Formula & Space group & System & Theory & Largest lasting moment of a d shell in the paramagnet [μB] & Largest instantaneous moment of a d shell [μB] \\
\hline
HfTaMn$_2$ & P4/mmm, No. 123 & - & PBEsol+DMFT & 0.273 & 1.845 \\
beta-GaS & P63/mmc & Mo substituting for S, 1 in 16 & PBEsol+DMFT & 3.615 & 3.785 \\